Calculated properties

## Pt4 Ti3 in No. 139
HSE12s results
V/N: 15.7 Å³ per atom

## Ca1 Gd1 S1 Se1 in No. 99
HSE06 results
remark: not the ground state
V/N: 23.7 Å³ per atom

## Ru3Co3Ni in I4mm
r2SCAN results
remark: doubtful
V/N: 12.3 Å³ per atom

## CIAs in Pmmn
r2SCAN+D3(BJ) results
V/N: 34.3 Å³ per atom